Calculated properties

- tetragonal HfSi3C4 in P-4m2: GFN1-xTB (tight binding) (remark: doubtful: the cell is unstable against strain in DFT) polycrystalline shear modulus in the Voigt-Reuss-Hill approximation 53.72 GPa, aggregate Young's modulus Y (VRH) 145.5 GPa, elastic constant C11 335.0 GPa, elastic constant C12 59.70 GPa, elastic constant C13 118.5 GPa, elastic constant C33 238.9 GPa
- orthorhombic GeSnO4 in Cmmm: rigid-ion Morse (force field) polycrystalline shear modulus in the Voigt-Reuss-Hill approximation 136.7 GPa, aggregate Young's modulus Y (VRH) 346.2 GPa, Poisson's ratio from the Hill-averaged bulk and shear moduli 0.267, polycrystalline longitudinal sound velocity 8.041 km/s, transverse sound velocity v_t of the polycrystalline aggregate 4.535 km/s, Θ_D (elastic) 683.0 K
- B1 LiBr: PBEsol polycrystalline shear modulus in the Voigt-Reuss-Hill approximation 19.14 GPa, aggregate Young's modulus Y (VRH) 47.07 GPa, elastic constant C11 53.04 GPa, elastic constant C12 17.01 GPa, elastic constant C44 19.93 GPa [experiment: shear modulus = 15.06 GPa (rock salt, 295 K, Hill average of single-crystal elastic constants, ultrasonic pulse), Young's modulus = 37.67 GPa (NaCl structure, polycrystal, 298 K, Voigt-Reuss-Hill average of single-crystal constants, from single-crystal elastic constants), C11 = 39.37 GPa (NaCl structure, single crystal, 298 K, adiabatic, ultrasonic), C12 = 18.8 GPa (rock salt, single crystal), C44 = 19.1 GPa (rock salt, single crystal)]
- monoclinic Ga2NbSbO8 in Cm: PBEsol polycrystalline shear modulus in the Voigt-Reuss-Hill approximation 58.86 GPa, aggregate Young's modulus Y (VRH) 158.5 GPa, Poisson's ratio from the Hill-averaged bulk and shear moduli 0.346, polycrystalline longitudinal sound velocity 6.844 km/s, transverse sound velocity v_t of the polycrystalline aggregate 3.317 km/s